Formula & Space group & System & Functional & Remark & Result \\
\hline
GaN(0001) at θ(Cl) = 0.75 ML with respect to top-layer Ga & - & reaction Ga(OiPr)* + Cl* + iPrOH(g) → Ga(OiPr)2* + HCl(g) at a top Ga atom (originally bonded to 3 N and 2 Cl), surface area of 1.05 nm² per cell & rev-vdW-DF2//r²SCAN+rVV10 & not checked against measurements; a state may be metastable; the polar slab has an unscreened field & ligand uptake energy (negative = exothermic) 0.83 eV \\
Langmuir–Hinshelwood step Al(CH₃CH(CH₂)CH₃)* + H* -> Al* + CH₃CH(CH₃)CH₃* over Al-terminated Ni₂Al₃(10-11) & - & - & harmonic transition-state theory on r²SCAN+rVV10//rev-vdW-DF2 & the same calculation in rev-vdW-DF2 missed its lab check on barriers & lg(k_f/s⁻¹) at 200 °C, site-normalised, unit coverages -7.2; lg(k_f/s⁻¹) at 300 °C, site-normalised, unit coverages -3.7; lg(k_f/s⁻¹) at 400 °C, site-normalised, unit coverages -1.2; log10 of the backward rate constant in site⁻¹ s⁻¹ at 300 °C and unit coverages -1.5 \\
gas-phase dissociative electron attachment e⁻ + MnCp(CO)(PH3) → MnCp(CO)⁻ + PH3 & - & - & B2GP-PLYP-D3(BJ)//ωB97X-D3(BJ) & not checked against measurements; a ground state's spin is unsure; spin-contaminated & thermodynamic threshold (T = 0 K) 0.33 eV \\
lone Au adatom on biaxially stretched single-layer WS₂ (3% tensile strain) & - & - & transition-state theory on PBEsol & the same calculation in r2SCAN+rVV10 missed its lab check on barriers; the prefactor is assumed, and may be tenfold off; only a scale, as the barrier is under 3 kT & per-path rate constant for hopping in the lowest-barrier direction at 25 °C 4e+12 s⁻¹; per-path rate constant for hopping in the lowest-barrier direction at 100 °C 5.5e+12 s⁻¹; per-path rate constant for hopping in the lowest-barrier direction at 250 °C 8.5e+12 s⁻¹; per-path rate constant for hopping in the lowest-barrier direction at 400 °C 1.2e+13 s⁻¹ \\
surface reaction H₂(a) → 2 H(a) on ruthenium (10-15) precovered with 1.8 dmpd per square nanometre & - & 1.69 nm² cell, dmpd: 2,4-dimethylpentadienyl & optB88-vdW//rev-vdW-DF2 & the same calculation in rev-vdW-DF2 missed its lab check on clean surfaces' barriers; an adsorbed state may be short-lived; it may split as it lands & activation barrier relative to the adsorbed reactant 0.01 eV \\
amorphous SiO₂ surface with a coverage of 4.1 OH/nm² & - & etch step (*O)3SiF + HCl(g) + NH3(g) → (*O)2SiClF + *OH + NH3(g) (HCl breaking the Si-O back bond, with NH3 as the proton's relay), Si site with initial bond lengths Si-F 1.58 Å and Si-O 1.60, 1.61, 1.63 Å, breaking the 1.63 Å bond, 1.45 nm² cell & transition-state theory on r²SCAN+rVV10 & this method missed its lab check on barriers; a higher saddle may lie on the way; a proton is already shared or passed in the adsorbed state; one patch of a glass that a learned potential made; one site of one small amorphous model; the reference surface relaxed to a lower form; the saddle covers only a later part of the step; the surface is metastable, as it has a lower form & log₁₀ of the surface reaction rate constant k (s⁻¹) from the adsorbed state at 25 °C -11.6; log₁₀ of the surface reaction rate constant k (s⁻¹) from the adsorbed state at 250 °C -1.2; log₁₀ of the surface reaction rate constant k (s⁻¹) from the adsorbed state at 600 °C 4.4 \\
GaAs & F-43m, No. 216 & manganese on the gallium sublattice at the Ga core of an undissociated 60° perfect dislocation, Burgers vector 1/2⟨110⟩, line along ⟨110⟩, glide plane (111), core structure: glide set, with a 5/7 ring and a single period, one defect per 16.0 Å of line & r2SCAN & this method missed its lab check in Si; includes the potential of a charged line, which depends on the cell & dislocation binding energy for a Fermi level 0.16 eV above the valence band maximum, positive if attractive 0.57 eV; dislocation binding energy for a Fermi level 0.72 eV above the valence band maximum, positive if attractive 0.57 eV \\
the aqueous equilibrium [Rh(H2O)6]³⁺ + C2O4²⁻ ⇌ [Rh(C2O4)(H2O)4]⁺ + 2 H2O & - & ligand, in any protonation state: oxalate & ωB97M-V/SMD//B3LYP-D4 with 12 explicit outer waters plus a DLPNO-CCSD(T) correction found without them & the same calculation in ωB97M-V/SMD missed its lab check; the method's mean absolute error on like measurements is 2.3 log units & log10 of the stability constant at 25 °C 20.2 \\
an extra Cl atom in amorphous Ir45Ta55 & - & in one cell, at the most stable site, with nearby atoms Ta 2.47, Ta 2.53, Ta 2.55, Ir 2.65, Ta 2.70 Å away & r2SCAN & a most stable site has a host atom moved to another place, and a lower one may have been missed; a learned potential made the glass & Cl vib. freq. (lowest of 3, fixed host) 208 1/cm; partial-Hessian vibrational frequency (only the Cl atom displaced, middle of three modes) 233 1/cm; ν_max of the three Cl modes (host fixed) 270 1/cm \\
Ga-Zn-O in the amorphous phase (Ga:Zn at. ratio 2:1) & - & Ga atom (bonded to 4 O; 2.63 Å from the defect) at an O vacancy holding one H (charge +1; as H on metal; the missing O was bonded to 2 Ga and 1 Zn; nearest metals Ga at 2.1 Å, Zn at 2.4 Å, Ga at 2.5 Å, Ga at 2.6 Å and Zn at 3.2 Å) & LAK on r²SCAN geometries & such values missed their lab check; a learned potential made the glass & quadrupole interaction constant C_Q of the ⁷¹Ga nucleus 18.5 MHz \\
bixbyite Y₂O₃ & - & O self-interstitial complexed with an Al substitutional on Y, charge +1, spin 1/2, on the Y site with 6 O at a mean 2.28 Å, about C1 symmetry, nucleus: Al with 5 O at 1.82 to 2.09 Å, part of the defect, 3.03 Å from the atom with the most spin & r²SCAN on HSE06 geometries & this charge is never the stable one; the isotropic part lacks core polarization & isotropic ²⁷Al HFCC -6.16 MHz; ²⁷Al dipolar hyperfine coupling b (A_∥ = a_iso + 2b) 0.38 MHz \\
β-Si₃N₄ & - & Bi substitutional on Si, charge 0, spin 1/2, about Cs symmetry, nucleus: N with 2 Si at 1.70 Å and 1 Bi at 2.09 Å, 3.32 Å from the atom with the most spin & HSE06 & this charge is never the stable one & p-orbital spin population in the atom's PAW sphere 0.060 electrons \\
baddeleyite (ZrO₂) & - & Cr substitutional on Zr, charge 0, spin 1, about C1 symmetry, nucleus: O with 1 Cr at 2.02 Å and 3 Zr at 2.19 to 2.30 Å, 2.02 Å from the atom with the most spin & HSE06 & - & ¹⁷O isotropic hyperfine coupling constant 1.83 MHz; axial component of the ¹⁷O hyperfine tensor, (A∥ − A_iso)/2 2.45 MHz; ¹⁷O quadrupolar coupling constant C_Q -2.19 MHz; η_Q 0.45; spin density integrated over the atom's Voronoi cell -0.015 electrons; N_s↑ − N_s↓ in the atom's PAW sphere -0.001 electrons \\
In-Ga-O in the amorphous phase (In:Ga at. ratio 1:2) & - & O atom (bonded to 2 In and 1 Ga; 2.38 Å from the defect) at interstitial H (charge -1; as a hydroxyl; nearest metals Ga at 2.4 Å, Ga at 2.5 Å, Ga at 2.8 Å, In at 2.9 Å and In at 3.2 Å) & r2SCAN & not checked against measurements; a learned potential made the glass; metals trap two of the electrons, and in HSE06 such forms are almost never as stable as charge +1; includes a lasting rearrangement of the glass; without the cell's charged background, about 0.2 eV higher per unit of positive charge; with the core hole its sign may differ & O 1s XPS binding energy shift (initial-state approximation) referenced to the mean of all O sites in the defect-free film -0.56 eV; O 1s binding energy shift without final-state effects, relative to the same atom in the absence of the defect -0.05 eV \\
Ga-Zn-O in the amorphous phase (Ga:Zn at. ratio 1:5) & - & Zn atom (bonded to 5 O; 2.71 Å from the defect) at interstitial H (charge +1; as a hydroxyl; nearest metals Ga at 2.4 Å, Zn at 2.4 Å, Zn at 2.5 Å, Ga at 2.6 Å and Zn at 2.7 Å) & r2SCAN & such values missed their lab check; a learned potential made the glass & ⁶⁷Zn NQCC (C_Q) -11.4 MHz; asymmetry parameter η of the electric field gradient tensor 0.30 \\
gaseous IrH4F2 & - & - & ωB97M-V//ωB97X-D3(BJ) & a species has a lower, rearranged form & multiplicity of the most stable spin state 4 \\